We ran LAK on r2SCAN geometries on an O atom (bonded to 2 In, 1 Ga and 1 Zn; to 3 In, 1 Ga and 1 Zn without the defect; 3.96 Å from the defect) at an O vacancy holding one H (charge -1; as H on metal; the missing O was bonded to 1 In, 1 Ga and 2 Zn; nearest metals Ga at 1.7 Å, Zn at 2.0 Å, Zn at 2.4 Å, In at 3.1 Å and Ga at 3.2 Å) in amorphous InGaZnO4 (remark: such values missed their lab check; a learned potential made the glass; it may ionize in a larger cell; metals trap two of the electrons, and in HSE06 such forms are almost never as stable as charge +1) and found that its ¹⁷O NMR quadrupolar coupling parameter C_Q is 1.70 MHz.